{"formula": "trigonal CsDyMgCl6", "sg": "P312", "xc": "r2SCAN+rVV10", "electron DOS effective mass [m₀]": 4.2, "N_c at 300 K [cm⁻³]": 2.2e+20, "spacing of the two lowest CBs [eV]": 0.15, "hole mass [m₀]": 5.2, "m_dh* [m₀]": 12, "VB effective density of states at 300 K [cm⁻³]": 1e+21}
{"formula": "tetragonal Ca2NiCu3Sb4", "sg": "P-4m2", "xc": "r2SCAN meta-GGA", "NN Cu–Sb separation [angstrom]": 2.52, "NN Ni–Sb separation [angstrom]": 2.60, "NN Ca–Ni separation [angstrom]": 3.29}